Calculated properties

| compound | space group | system | theory | remark | result |
|---|---|---|---|---|---|
| La5Ag2Sb (lanthanum silver antimonide) | I4/mcm | - | MS1 | - | mean density of states in a window of roughly ±0.4 eV centred on EF 1.194 states/eV per atom |
| RuNiCu intermetallic | P3m1 | neutral Ni-on-Cu antisite defect (Ni_Cu), supercell of 27 atoms | v2-sregTM | - | mean density of states in a window of roughly ±0.4 eV centred on EF 1.225 states/eV per atom |
| Sr4Pd8InGa3 intermetallic | Fmm2 | - | r2SCAN | - | mean density of states in a window of roughly ±0.4 eV centred on EF 0.341 states/eV per atom; alloy formation enthalpy from the Pmmn parent compounds SrPd2In and SrPd2Ga 3.365 meV/atom |
| Ag5Al3 | Cm | - | vdW-DF | - | mean density of states in a window of roughly ±0.4 eV centred on EF 0.238 states/eV per atom |
| Hf3Fe4In intermetallic | C2/m | - | TM | - | mean density of states in a window of roughly ±0.4 eV centred on EF 0.998 states/eV per atom |
| Nb2Te (niobium telluride) | C2/m | - | r2SCAN+SOC | - | mean density of states in a window of roughly ±0.4 eV centred on EF 0.576 states/eV per atom |
| ScTiNi6 | P4/mmm | - | vdW-DF3-opt1 | - | mean density of states in a window of roughly ±0.4 eV centred on EF 0.800 states/eV per atom |
| Sc2NiIn intermetallic | P4/mmm | neutral In vacancy (V_In), supercell of 32 atoms | HSE06 | - | mean density of states in a window of roughly ±0.4 eV centred on EF 0.440 states/eV per atom |
| NbCuSn intermetallic | Pnma | - | optB88-vdW | - | mean density of states in a window of roughly ±0.4 eV centred on EF 0.340 states/eV per atom |
| Ag5CuAl4 intermetallic | Pm | Zn substituting for Ag (Zn_Ag) (site 4 of 5), 1/20 substitution | HSE06 | - | mean density of states in a window of roughly ±0.4 eV centred on EF 0.223 states/eV per atom |
| YB6 (yttrium boride) | Pm-3m | Na substituting for Y (Na_Y), 1/8 substitution | r2SCAN | - | mean density of states in a window of roughly ±0.4 eV centred on EF 0.106 states/eV per atom |
| Pd6SnBi2 intermetallic | Cm | As substituting for Sn (As_Sn), 1/4 substitution | HSE03 | - | mean density of states in a window of roughly ±0.4 eV centred on EF 0.287 states/eV per atom |
| Sr2Rh4Sn3Sb (strontium rhodium tin antimonide) | C222 | Pb substituting for Sn (Pb_Sn) (5-fold site), 1/9 substitution | MS-PBEl | - | mean density of states in a window of roughly ±0.4 eV centred on EF 0.545 states/eV per atom |
| NbCrN (niobium chromium nitride) | P4/nmm | vanadium substituting for Nb, dopant: V, 12.5% | HSE06 | - | mean density of states in a window of roughly ±0.4 eV centred on EF 0.296 states/eV per atom |
| TiAl3-type Pd3In | I4/mmm | Hg substituting for In, 1 in 8 | r2SCAN+SOC | - | mean density of states in a window of roughly ±0.4 eV centred on EF 0.519 states/eV per atom |
| PtSbTe | P213 | - | r2SCAN+SOC | - | mean density of states in a window of roughly ±0.4 eV centred on EF 0.463 states/eV per atom |
| Ti6ZnSn intermetallic | Pm-3 | neutral Sn vacancy (V_Sn), supercell of 32 atoms | PBEsol | - | mean density of states in a window of roughly ±0.4 eV centred on EF 1.338 states/eV per atom |
| rock-salt ScS | Fm-3m | Cu substituting for Sc (Cu_Sc), 1/16 substitution | HSE06 | - | mean density of states in a window of roughly ±0.4 eV centred on EF 0.384 states/eV per atom |
| Nb5Pd2 | I4/mmm | neutral H interstitial, 35-atom cell | r2SCAN | - | mean density of states in a window of roughly ±0.4 eV centred on EF 0.832 states/eV per atom |
| Ti6Ir7Al16 intermetallic | Fm-3m | - | OFR2 | - | mean density of states in a window of roughly ±0.4 eV centred on EF 0.547 states/eV per atom |
| BiLa4AsSe2 | P2/m | neutral native La interstitial (La_i), supercell of 32 atoms | r2SCAN | - | mean density of states in a window of roughly ±0.4 eV centred on EF 0.471 states/eV per atom |
| Ta2Fe3Ni intermetallic | R-3m | Sn substituting for Ta (Sn_Ta), 1/8 substitution | r2SCAN | - | mean density of states in a window of roughly ±0.4 eV centred on EF 0.850 states/eV per atom; spin polarisation near the Fermi level -14.52 %; net spin magnetization integrated over the cell 16.33 Bohr magnetons; largest on-site spin moment 1.887 Bohr magnetons |
| ZnPd7As2Te2 | I4/mmm | neutral Pd vacancy (V_Pd) (10-fold site), supercell of 24 atoms | vdW-DF-C09 | - | mean density of states in a window of roughly ±0.4 eV centred on EF 0.435 states/eV per atom |
| Mo2V2S7Se | P1 | W substituting for Mo (next to 5 S and 1 Se), 1 in 4 | HSE06+D3(BJ) | doubtful: the cells may differ in a second way, such as a distortion that only some of them made, so their differences needn't come from the stated change | mean density of states in a window of roughly ±0.4 eV centred on EF 0.191 states/eV per atom |